- amorphous multicomponent oxide with In, Ga and Zn cations in a mole ratio of 3:2:1, Ga atom (bonded to 4 O; 3.05 Å from the defect) at an O vacancy holding two H (charge 0; as two H on metals; the missing O was bonded to 2 In, 1 Ga and 1 Zn; nearest metals Zn at 1.9 Å, Ga at 2.1 Å, In at 2.5 Å, In at 3.1 Å and In at 3.6 Å): LAK on r2SCAN geometries (remark: such values missed their lab check; a learned potential made the glass; the sign means little, as η is near 1) ⁷¹Ga quadrupole coupling constant (C_Q) -16.7 MHz
- a-Si3N4 surface bearing 4.3 NH2 groups and 4.3 NH groups per nm², tricarbonyl(trimethylenemethane)ruthenium adsorbed on a full inhibitor layer of acetylacetone (enol) (bound by Hacac + NH2* → C5H7O2* + NH3; 3.4 per nm²), less one molecule per cell,, surface cell area 1.16 nm², p = 10 Pa: transition-state theory on ωB97M-V//r2SCAN+rVV10 (remark: not checked against measurements; one patch of a glass that a learned potential made; the slab has a lower form; with estimated vibrations) base-10 logarithm of the equilibrium fractional coverage of the intact adsorbate at 250 °C, without reactions -7.7
- surface reaction NH3(ads) + Br(ads) → NH2(ads) + HBr(ads) on Mo(110) bearing 3.6 preadsorbed Br per nm², surface cell area 1.12 nm²: RPBE//rev-vdW-DF2 E_a relative to separately adsorbed reactants 1.89 eV, transition-state energy relative to the separately adsorbed products 0.26 eV
- 4H-SiC [P63mc], Ta on Si's site, on the quasi-cubic site of Si, net spin 0 μB at charge +1 and 1 μB at charge 0: DD-r2SCAN (+/0) thermodynamic transition level above the valence band edge 2.65 eV, (+/0) thermodynamic transition level below the conduction band edge 0.85 eV
- aqueous [TiOF4]²⁻, distorted square pyramidal, singlet: ωB97M-V/SMD//B3LYP-D4 with no outer waters Wiberg index W_Ti–F 0.54, Wiberg bond index for Ti–O(oxido) 1.71
- SiBr2Cl2* on the Si-terminated hexagonal MoSi2(10-11) surface: optB88-vdW//rev-vdW-DF2 (remark: the same calculation in rev-vdW-DF2 missed its lab check) E_ads (negative if bound) -0.62 eV, formation energy w.r.t. HCl(g) + SiH4(g) + HBr(g) + H2(g) -3.78 eV
- otherwise H-terminated Si(001)-(2×1), reaction BH2* + H* → BH* + H2(g) (elimination from an adsorbed fragment; the group's H leaves with the other site's H) at the two atoms of one dimer (Si-BH2 and Si-H), 2.36 nm² surface cell: r2SCAN+rVV10 (remark: not checked against measurements) activation energy E_a 2.72 eV
- cubic diamond (C), chlorine at a substitutional site (Cl_C), charge +1, spin 1, about C2v symmetry, nucleus: C with 3 C at 1.48 Å and 1 Cl at 2.03 Å, with the most spin, mean of 2 alike: PBEsol on HSE06 geometries isotropic ¹³C hyperfine coupling constant 43.0 MHz, b(¹³C) (where A∥ = a + 2b) 34.7 MHz, Voronoi atomic spin population ρ 0.549 electrons
- clean NiAl(110) surface, surface Ni atom (bonded to 6 Al and 4 Ni, and to Ge of the adsorbate; 0.1 Å below the adsorbate-free surface's top heavy atom) beside reacted GeCl4 (split into Cl3Ge (on Al and Ni) and Cl (on Al and Ni)), 1.08 nm⁻² coverage: PBEsol ΔSCF on r2SCAN+rVV10 geometries (remark: its lab check passed, but had no case like this; other products may be lower) Ni 2p3/2 core-electron binding energy (CEBE) from E_F on a scale anchored to one measured line 853.27 eV, E_B(Ni 2p3/2) − E_B(substrate Ni 2p3/2) 0.40 eV
- bare Ru(0001), reaction [C2H3O2]* + Hf(NEtMe)4 → NEtMe* + [C2H3O2]Hf(NEtMe)3* (Hf(NEtMe)4 = tetrakis(ethylmethylamido)hafnium) at a full inhibitor layer of acetic acid (bound by AcOH → C2H3O2* + ½ H2; 7.6 per nm²), 1.57 nm² cell, gas at 10 Pa: transition-state theory on optB88-vdW//r2SCAN+rVV10 (remark: not checked against measurements; a surface atom is drawn up, over an unknown barrier; from a constrained structure, not a true saddle; the final products' energy is unknown; with estimated vibrations) log10 of the net rate per site in s⁻¹ at 150 °C, ignoring competing reactions -70.6, log10 of the net rate per site in s⁻¹ at 250 °C, ignoring competing reactions -58.4, log10 of the net rate per site in s⁻¹ at 350 °C, ignoring competing reactions -50.1
- Σ13 (431)[-111] symmetric tilt grain boundary in fluorite CoSi2: DFT (r2SCAN) (remark: may include another fault beside the boundary; a lower structure may exist) radius of the largest interstitial hole, to the nearest nucleus 2.30 angstrom
- the gas-phase protolysis Ni(tmeda)Cl2 + N2H4 → Ni(NH2NH)(tmeda)Cl + HCl, tmeda: tetramethylethylenediamine: collision-limit rate theory on PBE0-D3(BJ)//ωB97X-D3(BJ) (remark: the same calculation in ωB97M-V missed its lab check on rates; no saddle was found, and the real rate may be far lower; a ground state's spin is unsure) log10 k_∞ at 100 °C (upper limit, k_∞ in cm³ molecule⁻¹ s⁻¹) -30.3, log10 k_∞ at 200 °C (upper limit, k_∞ in cm³ molecule⁻¹ s⁻¹) -26.0, log10 k_∞ at 300 °C (upper limit, k_∞ in cm³ molecule⁻¹ s⁻¹) -23.2, log10 k_∞ at 400 °C (upper limit, k_∞ in cm³ molecule⁻¹ s⁻¹) -21.2
- GaN [P6_3mc], H substituting for N at a c-type threading screw dislocation (TSD), b = [0001], line direction [0001], lowest-energy core found, one defect every 10.4 Å along the line: DFT (r2SCAN) (remark: this method missed its lab check in Si) E_b to the dislocation (E_b > 0 attractive), E_F at midgap, q_core = +1, q_bulk = +2 4.52 eV, defect–dislocation binding energy for q = +2, positive for attraction 4.35 eV, defect–dislocation binding energy for q = +1, positive for attraction 5.21 eV, defect–dislocation binding energy for q = 0, positive for attraction 5.55 eV
- clean NiSi(010) slab (Miller indices referred to the Pnma cell with b shortest), C atom (bonded to 3 H and Pt; C-Pt 2.11 Å) of intact adsorbed Pt(MeCp)Me3, 0.89 nm⁻² coverage: r2SCAN+rVV10 (remark: the thin slab distorts; the surface is metastable, as it has a lower form; partly dissociated, with a bond stretched by over 18%; at best metastable, as a reacted form is lower) bonded C–H distance 1.09 angstrom, vertical position with respect to the top non-H surface atom prior to adsorption 4.7 angstrom
- MFM capacitor at 0 V (ferroelectric: tetragonal P4mm PbTiO3 (001), both electrodes: Al (001)), 17 cation planes thick, ending in TiO2, fcc Al strained to fit the film, abrupt single-domain model: RPBE on r2SCAN+rVV10 geometries (remark: the same calculation in HSE06 missed its lab check; sensitive to the k-mesh; carriers spilled into the film in r2SCAN+rVV10, so barriers and fields reflect a pinned band edge, not the interface) E_C − E_F at the interface that the polarisation points away from -0.08 eV, electron barrier height for polarization directed toward the interface -0.25 eV, p-type SBH (polarization away from the interface) 1.80 eV, Φ_p (P pointing toward the interface) 1.97 eV
- clean Co(0001) surface, tetrakis(dimethylamido)titanium adsorbed, 0.84 nm² supercell: rev-vdW-DF2//r2SCAN+rVV10 (remark: this method missed its lab check on desorption; crowded by its periodic images) energy of molecular adsorption, with negative values meaning bound -1.79 eV
- F⁻ production by DEA to gas-phase RuF(NH2) with Ru(NH2) as the neutral fragment: CCSD(T)//ωB97X-D3(BJ) (remark: not checked against measurements) minimum energy thermochemically required for the reaction at 0 K 1.78 eV
- interstitial C at the coincidence interface of Al3Sc(111) with N-terminated TiN(111), one solute atom per 0.87 nm², matched at 1:4 surface cells, rotated by 0°, TiN strained by -3.4% and -3.4%: DFT (r2SCAN) (remark: not checked against measurements; an idealized interface, with no sites tried inside the TiN) segregation energy of the most favorable segregation site, with respect to an interstitial site in bulk Al3Sc (negative for binding) 0.09 eV
- BPSG dielectric containing three boron and two phosphorus atoms per 14 silicon atoms (represented by Si28B6P4O75), reaction P=O + H2O → P(OH)-OH of one molecule with one P=O bond, at one 1.46 Å bond picked for a low product, with the attacked P bonded to 4 O, and the double bond's O to 1 P, before the molecule comes: r2SCAN+rVV10 (remark: the glass is a bond-switching model) Bader charge on P at the site of attack 3.76 e, AIM charge on the O of the double bond -1.47 e
- WSi2 [I4/mmm], off-center H on W's site: RPBE (remark: not checked against measurements) formation energy above that of the most favorable H site, at the W-rich extreme where the formation energy of a native defect falls to zero 5.63 eV, formation energy above that of the most favorable H site, at the Si-rich extreme where the formation energy of a native defect falls to zero 0.00 eV, E_f − E_f,min for H sites at mid-range chemical potentials 1.98 eV
- gaseous GeMe2Br2, name: dibromodimethylgermane: B2GP-PLYP-D3(BJ)//ωB97X-D3(BJ) (remark: not checked against measurements) vertical ionization potential 10.00 eV, adiabatic ionization energy 9.51 eV, AEA 0.86 eV, vertical detachment energy (VDE) of the anion 2.60 eV
- an extra Ru atom in amorphous Ru50Zr50, relaxed from the largest voids, mean over sites: PBEsol on r2SCAN geometries (remark: the same calculation in r2SCAN missed its lab check; a learned potential made the glass; single hops understate the barrier to diffusion) lowest hopping barrier (single jump) 1.16 eV
- gas-phase reaction [In(OSiMe3)3]2 → 2 In(OSiMe3)3: r2SCAN-D4//PBE0-D3(BJ) (remark: not checked against measurements) reaction enthalpy for dissociation at 298 K 257.3 kJ/mol
- removal of one bromine atom from an isolated WBr2 molecule to leave WBr: r2SCAN-D4//ωB97X-D3(BJ) (remark: not checked against measurements) bond dissociation energy D_0 3.95 eV
- the gas-phase reaction Hf(NEt2)4 → HfH(NEt2)3 + EtN=CHMe: ωB97M-V//PBE0-D3(BJ) (remark: not checked against measurements) single-step barrier height in enthalpy at 298 K 163.5 kJ/mol, Gibbs free energy of activation at 298 K and 1 bar (one step) 169 kJ/mol, Gibbs free energy of activation at 500 K and 1 bar (one step) 170 kJ/mol, Gibbs free energy of activation at 700 K and 1 bar (one step) 171 kJ/mol
- gas-phase reaction Sc(tBu)3 → Sc(tBu)2 + tBu: r2SCAN-D4//PBE0-D3(BJ) (remark: not checked against measurements) BDE at 298 K 235.1 kJ/mol
- gas-phase dissociation IrMeF → IrMe + F: CCSD(T)//ωB97X-D3(BJ) (remark: not checked against measurements; a ground state's spin is unsure) bond dissociation energy D_0 4.06 eV
- adsorbate-free amorphous HfO2, etch step *Hf + *OH + HBr(g) → *Hf-Br + H2O(g) (HBr turning OH into H2O; once the site has reacted with 1 HBr), 1.19 nm² surface cell: transition-state theory on rev-vdW-DF2//r2SCAN+rVV10 (remark: not checked against measurements; one patch of a glass that a learned potential made; the barrier may be largely the molecule's release from another site; the products lie above the transition state) log10 of the rate in s⁻¹ at which a free site reacts over the barrier with the gas at 1 Torr, 25 °C -11.5, log10 of the rate in s⁻¹ at which a free site reacts over the barrier with the gas at 1 Torr, 250 °C -5.5, log10 of the rate in s⁻¹ at which a free site reacts over the barrier with the gas at 1 Torr, 600 °C -2.2, log10 of the rate coefficient in s⁻¹ for crossing the activation barrier from the adsorbed state, 25 °C -11.1, log10 of the rate coefficient in s⁻¹ for crossing the activation barrier from the adsorbed state, 250 °C -0.9, log10 of the rate coefficient in s⁻¹ for crossing the activation barrier from the adsorbed state, 600 °C 4.5
- TiBr4 adsorbed on the clean anatase TiO2(101) surface, adsorbed without dissociation, 0.86/nm²: r2SCAN+rVV10 (remark: not checked against measurements) adsorption energy E_ads (negative = exothermic) -1.76 eV
- gas-phase dissociation ZnH(tBu) → Zn(tBu) + H: ωB97M-V//ωB97X-D3(BJ) (remark: not checked against measurements) bond dissociation energy D_0 3.22 eV
- SiH2Cl2 adsorbed on Si-terminated C54-TiSi2(111): rev-vdW-DF2 (remark: some starts fell apart, so it may be short-lived) change in zero-point energy upon adsorption -0.05 eV, net Bader charge of the adsorbate -0.55 e, ΔΦ upon adsorption (1 adsorbate per 1.36 nm²) 0.52 eV, highest harmonic vibrational frequency of the adsorbate 2076 1/cm
- amorphous InGaZnO4, Zn atom (neighbours O at 1.90, 1.99, 1.99 and 2.00 Å; nearest metal Ga at 3.15 Å; 2.29 Å from the defect) at interstitial H (charge +1; as a hydroxyl; nearest metals Zn at 2.3 Å, Zn at 2.3 Å, Zn at 2.6 Å, Zn at 2.6 Å and In at 2.8 Å): HSE06 ΔSCF on r2SCAN geometries (remark: not checked against measurements; a learned potential made the glass; without the cell's charged background, about 0.2 eV higher per unit of positive charge) Zn 2p chemical shift in binding energy, referenced to the average of all Zn sites in the defect-free film -0.01 eV